Calculated properties

Compound  Case  Functional  Remark  dTS(Al–C) of the bond cleaved in the reaction [Å]  Lower bound on ν_imag of the transition state [1/cm]
bare W(110) surface  reaction AlMe2(OiPr) → AlMe(OiPr)* + Me* (AlMe2(OiPr) = isopropoxodimethylaluminium), 1.13 nm² cell  r2SCAN+rVV10  an unconfirmed saddle  2.18  48
bare Mo(110)  reaction AlMe2(OiPr) → AlMe(OiPr)* + Me* (AlMe2(OiPr) = isopropoxodimethylaluminium), 1.12 nm² cell  r2SCAN+rVV10  -  2.97  181